{"formula": "trigonal Hg5PbSeTe5", "sg": "P3m1", "case": "keeping the PbCd5SeTe5 lattice", "xc": "DFT-PBE", "average nearest-neighbor distance ⟨dNN⟩ [angstrom]": 2.852, "mean Hg-site bond distance (CN = 4) [angstrom]": 2.840}
{"formula": "cubic Mn-Ni-Pd compound Mn4Ni3Pd", "sg": "Im-3m", "case": "at p = 8 GPa", "xc": "DFT-PBE", "density of states N(E) averaged over approximately EF ± 0.4 eV [states/eV per atom]": 0.707, "maximum local spin moment [μ_B]": 3.693}